{"formula": "Y2MnFePb2", "sg": "P-4m2", "xc": "RPBE", "net magnetization [μB/atom]": 1.1}
{"formula": "V5Pd9P7", "sg": "Amm2", "xc": "PBE", "net magnetization [μB/atom]": 0.2}